DFT results

Ni$_{2}$H (space group P$\bar{3}$m1), neutral missing Ni atom, 27 atoms per supercell
functional: LDA
remark: doubtful
cell spin magnetic moment: 2.591 Bohr magnetons

(1 0 0) Y$_{2}$Rh$_{2}$Au surface (space group P4/mbm), thickness t = 10.7 Å
functional: HSE06
average DOS within approximately ±0.2 eV of the Fermi level: 0.333 states/eV per atom

GaBNP, neutral missing Ga atom in a sheet, 32 atoms per supercell
functional: HSE06
remark: doubtful
cell spin magnetic moment: 1 Bohr magnetons

(1 1 0) HfZr$_{3}$N$_{4}$ surface (space group P4/mmm), thickness t = 4.5 Å
functional: HSE06
remark: doubtful
average DOS within approximately ±0.2 eV of the Fermi level: 0.322 states/eV per atom

CsCl-type RuAl, Mg dopant on an Al site, 1 of 16 replaced
functional: MS0
average DOS within approximately ±0.4 eV of the Fermi level: 0.774 states/eV per atom

CsRbCu2F6 (space group I422)
functional: PBEsol
aggregate shear-wave velocity V$_{S}$: 1.920 km s⁻¹
Debye temperature from elastic constants: 256.6 K

Bi$_{2}$Sb$_{2}$S$_{3}$Te$_{3}$ (space group Pm), 2D slab, layer count 1
functional: rVV10
calculated smallest direct gap: 1.025 eV

CoAlCl$_{6}$ (space group C2), 2D slab, 2L
functional: rVV10
cleavage energy E$_{cl}$: 0.28 J m⁻²

TlGeVCl$_{6}$ (space group P312)
functional: r2SCAN
a-axis length: 6.527 Å
unit cell dimension c: 6.990 Å

UNI (space group P4/nmm), 2D slab, layer count 1
functional: BEEF-vdW
remark: doubtful
electron work function: 4.74 eV

Nb$_{3}$TiC$_{2}$Ge$_{2}$ (space group P3m1), neutral Ti self-interstitial, 32 atoms per supercell
functional: LDA
average DOS within approximately ±0.4 eV of the Fermi level: 0.454 states/eV per atom

(10$\bar{1}$1) Nb$_{3}$W$_{2}$Mo$_{2}$ surface (space group R$\bar{3}$m), thickness t = 3.8 Å
functional: optPBE-vdW
remark: doubtful: it includes the strain energy of another functional's geometry
surface energy per unit area: 3.22 J m⁻²

Nb2PdSi2 (space group P4/mbm), (100) surface, 15.9 Å film
functional: SevenNet-l3i5 (machine-learned potential)
surface energy per unit area: 1.84 J m⁻²

V3Mo2Ru (space group P4/mmm)
functional: PET-OMat-S (machine-learned potential)
average volume per atom: 14.2 Å3/atom

RuO$_{2}$ (space group Pa$\bar{3}$), Hf dopant on a Ru site, 1 of 8 replaced
functional: BEEF-vdW
average DOS within approximately ±0.4 eV of the Fermi level: 0.607 states/eV per atom

YPdAuIn (space group F$\bar{4}$3m), neutral Au antisite on the Pd site, 32-atom supercell, elemental reference states
functional: HSE06
remark: doubtful: it includes the strain energy of another functional's geometry
formation energy E$_{f}$: 0.49 eV

InGa$_{3}$Se$_{3}$S (space group R3m), Al dopant on a Ga site (next to 1 Ga and 3 S), 1 of 12 replaced
functional: HSE06+D3(BJ)
calculated largest energy gap near the Fermi level: 1.730 eV
calculated occupied-unoccupied gap: 1.730 eV

Zr3Ta3Al2C4 (space group P3m1), neutral Zr vacancy (site 1 of 3), 36-atom cell, from the pure elements
functional: r2SCAN
formation energy E$_{f}$: 5.09 eV

ZrAu2 (space group I4/mmm)
functional: r2SCAN
average volume per atom: 18.8 Å3/atom

Ba4Ga2O (space group P21/m), Si substituting for Ga (7-fold site), 1 in 8
functional: PBEsol
substitution energy E$_{sub}$: -0.06 eV

BaCo$_{2}$Ga$_{9}$ (space group P6/mmm), neutral H at an interstitial site, 24-atom supercell, elemental reference states
functional: SG4
remark: doubtful: it includes the strain energy of another functional's geometry
formation energy E$_{f}$: 0.36 eV

Sn$_{5}$CdTeSe$_{5}$ (space group Cm)
functional: r2SCAN
hole effective mass (harmonic mean over directions): 0.179 m0

HfMoSb (space group I4/mmm)
functional: AM05+SOC
remark: doubtful: it includes the strain energy of another functional's geometry
enthalpy of formation: -0.32 eV/atom

LaPt$_{3}$B (space group Pm), neutral B antisite on the Pt site (12-fold site), 30-atom supercell, elemental reference states
functional: SG4
remark: doubtful: it includes the strain energy of another functional's geometry
formation energy E$_{f}$: 3.37 eV